Computed values

Formula; Symmetry; Case; Functional; Remark; Quadrupole coupling eQVzz/h of ²⁷Al [MHz]; Net spin on the atom (in its Voronoi cell) [electrons]
α-aluminum(III) oxide; R-3c, no. 167; Y-Zr pair (Y_Al–Zr_Al), charge -1, spin 1, about C1 symmetry, nucleus: Al with 6 O at 1.84 to 2.02 Å, 3.55 Å from the atom with the most spin; PBEsol on HSE06 geometries; -; -7.17; 0.005
wurtzite AlN; P63mc; Ge on Al's site next to interstitial H, charge -1, spin 1/2, about Cs symmetry, nucleus: Al with 4 N at 1.85 to 1.90 Å, 3.18 Å from the atom with the most spin; DD-PBE0 on HSE06 geometries; this charge is never the stable one; -3.93; 0.000